compound; case; theory; remark; result
Ga-Zn-O in the amorphous phase (Ga:Zn at. ratio 2:1); "Ga atom (bonded to 4 O; 3.72 Å from the defect) at interstitial H (charge +1; as a hydroxyl; nearest metals Ga at 2.2 Å, Ga at 2.4 Å, Ga at 2.6 Å, Ga at 3.1 Å and Zn at 3.3 Å)"; LAK on r2SCAN geometries; "such values missed their lab check; a learned potential made the glass"; quadrupole interaction constant C_Q of the ⁷¹Ga nucleus 24.4 MHz
amorphous In-Ga-Zn oxide (In:Ga:Zn = 1:4:1); "Ga atom (bonded to 5 O; 3.23 Å from the defect) at an O vacancy (charge +2; the missing O was bonded to 1 In, 1 Ga and 1 Zn; nearest metals Ga at 2.4 Å, Zn at 2.6 Å, In at 2.6 Å, Ga at 2.8 Å and Ga at 2.9 Å)"; r2SCAN; "such values missed their lab check; a learned potential made the glass"; "quadrupole interaction constant C_Q of the ⁷¹Ga nucleus 12.5 MHz; electric field gradient asymmetry parameter 0.52"
amorphous phase of In-Ga-Zn-O with 2:3:1 cation stoichiometry; "Ga atom (bonded to 5 O; to 4 O without the defect; 2.49 Å from the defect) at interstitial H (charge -1; as a hydroxyl; nearest metals In at 2.3 Å, Ga at 2.5 Å, Ga at 2.6 Å, Ga at 2.7 Å and Zn at 3.0 Å)"; r2SCAN; "such values missed their lab check; a learned potential made the glass; metals trap two of the electrons, and in HSE06 such forms are almost never as stable as charge +1; includes a lasting rearrangement of the glass"; "quadrupole interaction constant C_Q of the ⁷¹Ga nucleus -8.3 MHz; electric field gradient asymmetry parameter 0.60"
In-Ga-O in the amorphous phase (In:Ga at. ratio 1:5); Ga atom (bonded to 4 O at 1.78 to 1.94 Å), quenched sample no. 6, free of defects; LAK on r2SCAN geometries; "such values missed their lab check; a learned potential made the glass; the sign means little, as η is near 1"; quadrupole interaction constant C_Q of the ⁷¹Ga nucleus -17.2 MHz
Ga₂O₃ in the amorphous state; "Ga atom (bonded to 4 O; to 5 O without the defect; 2.05 Å from the defect) at an O vacancy (charge +2; the missing O was bonded to 3 Ga; nearest metals Ga at 1.6 Å, Ga at 2.1 Å, Ga at 2.2 Å, Ga at 3.1 Å and Ga at 3.3 Å)"; HSE06 on r2SCAN geometries; "such values missed their lab check; a learned potential made the glass; includes a lasting rearrangement of the glass"; quadrupole interaction constant C_Q of the ⁷¹Ga nucleus 33.9 MHz
amorphous phase of In-Ga-Zn-O with 1:1:4 cation stoichiometry; "Ga atom (bonded to 4 O; 3.72 Å from the defect) at an O vacancy holding one H (charge +1; as H on metal; the missing O was bonded to 1 Ga and 2 Zn; nearest metals Ga at 1.8 Å, Zn at 2.1 Å, Zn at 2.8 Å, Zn at 3.2 Å and Zn at 3.3 Å)"; HSE06 on r2SCAN geometries; "such values missed their lab check; a learned potential made the glass"; quadrupole interaction constant C_Q of the ⁷¹Ga nucleus 20.6 MHz
amorphous Ga-Zn oxide (Ga:Zn = 1:1); "Ga atom (bonded to 4 O; 3.97 Å from the defect) at an O vacancy holding one H (charge +1; as H on metal; the missing O was bonded to 2 Ga and 1 Zn; nearest metals Zn at 1.9 Å, Ga at 2.0 Å, Ga at 3.1 Å, Zn at 3.3 Å and Zn at 3.5 Å)"; HSE06 on r2SCAN geometries; "such values missed their lab check; a learned potential made the glass"; quadrupole interaction constant C_Q of the ⁷¹Ga nucleus -16.7 MHz
Ga-Zn-O in the amorphous phase (Ga:Zn at. ratio 5:1); "Ga atom (bonded to 5 O; to 4 O without the defect; 3.10 Å from the defect) at an O vacancy with one H 2.9 Å away (charge -1; as H on metal; the missing O was bonded to 3 Ga; the metals nearest to the vacant site are Ga at 1.6 Å, Ga at 1.6 Å, Ga at 2.1 Å, Ga at 3.4 Å and Ga at 3.4 Å)"; LAK on r2SCAN geometries; "such values missed their lab check; a learned potential made the glass; metals trap two of the electrons"; quadrupole interaction constant C_Q of the ⁷¹Ga nucleus -13.2 MHz
In-Ga-O in the amorphous phase (In:Ga at. ratio 1:2); "Ga atom (bonded to 4 O; 1.89 Å from the defect) at an O vacancy (charge +2; the missing O was bonded to 3 Ga; nearest metals Ga at 1.9 Å, Ga at 2.1 Å, Ga at 2.4 Å, Ga at 3.1 Å and In at 3.3 Å)"; HSE06 on r2SCAN geometries; "such values missed their lab check; a learned potential made the glass"; quadrupole interaction constant C_Q of the ⁷¹Ga nucleus -15.6 MHz
amorphous phase of In-Ga-Zn-O with 1:3:2 cation stoichiometry; "Ga atom (bonded to 4 O; 3.21 Å from the defect) at an O vacancy with one H 2.2 Å away (charge -1; as H on metal; the missing O was bonded to 3 Ga; the metals nearest to the vacant site are Ga at 1.6 Å, Ga at 1.6 Å, Ga at 2.5 Å, Ga at 3.2 Å and Ga at 3.3 Å)"; LAK on r2SCAN geometries; "such values missed their lab check; a learned potential made the glass; metals trap two of the electrons, and in HSE06 such forms are almost never as stable as charge +1"; quadrupole interaction constant C_Q of the ⁷¹Ga nucleus -21.4 MHz
amorphous phase of In-Ga-Zn-O with 1:1:2 cation stoichiometry; "Ga atom (neighbours O at 1.83, 1.83, 1.83 and 1.93 Å; nearest metal Ga at 2.90 Å; 2.41 Å from the defect) at interstitial H (charge +1; as a hydroxyl; nearest metals Ga at 2.4 Å, Zn at 2.5 Å, Ga at 2.7 Å, Zn at 2.8 Å and In at 2.9 Å)"; LAK on r2SCAN geometries; "such values missed their lab check; a learned potential made the glass"; "quadrupole interaction constant C_Q of the ⁷¹Ga nucleus 18.3 MHz; electric field gradient asymmetry parameter 0.34"
amorphous In-Ga-Zn oxide (In:Ga:Zn = 3:1:1); "Ga atom (bonded to 4 O; 3.27 Å from the defect) at interstitial H (charge -1; as H on metal; nearest metals In at 1.9 Å, In at 1.9 Å, Ga at 3.2 Å, Ga at 3.3 Å and Ga at 3.3 Å)"; r2SCAN; "such values missed their lab check; a learned potential made the glass; usually not the lowest form at this charge; the sign means little, as η is near 1"; "quadrupole interaction constant C_Q of the ⁷¹Ga nucleus 22.3 MHz; electric field gradient asymmetry parameter 1"